First-principles data

LaPtI (space group P$\bar{3}$m1, No. 164) (+0.75% (0001) biaxial strain) was studied in HSE06+D3, where its mean atomic volume equals 32.9 Å³ per atom.